Crystal  Space group  Case  Theory  Remark  Result
amorphous Ga2O3  -  O atom (bonded to 4 Ga; 1.89 Å from the defect) at interstitial H (charge +1; as a hydroxyl; nearest metals Ga at 2.3 Å, Ga at 2.4 Å, Ga at 2.5 Å, Ga at 2.7 Å and Ga at 3.1 Å)  r2SCAN meta-GGA  such values missed their lab check; a learned potential made the glass  quadrupole coupling C_Q of ¹⁷O 2.67 MHz; field-gradient asymmetry η 0.79
Pt5Al3  Pbam  -  rev-vdW-DF2  -  harmonic enthalpy of formation at 298 K -0.902 eV/atom
Rh2BaGe2  I4/mmm, tetragonal  r²SCAN geometry  r2SCAN meta-GGA  -  mean Fermi velocity 6.34 ×10⁵ m/s
cubic yttria  Ia-3, cubic  aluminum in an interstitial position (Al_{i}), at the global minimum of its migration energy profile  DFT (PBEsol)  not checked against measurements  lowest principal value of the elastic dipole (positive if it expands the crystal) (charge +3, Fermi level at the valence band top) 13.3 eV; middle principal value of the elastic dipole (positive if it expands the crystal) (charge +3, Fermi level at the valence band top) 14.6 eV; highest principal value of the elastic dipole (positive if it expands the crystal) (charge +3, Fermi level at the valence band top) 17.3 eV